crystal; symmetry; case; method; Mn magnetic moment (topmost sites, within atomic spheres) [Bohr magnetons]
Zn3Pt4Mn; I4/mmm; (101) surface, terminated by half a plane of Zn, with Pt, Zn, Pt and Mn beneath; r2SCAN; 4.14
groatite (NaCaMn2H2P3O12); -; (010) surface, Na-terminated, with half a plane of H4O4 and 2 O beneath; r2SCAN+U; 4.17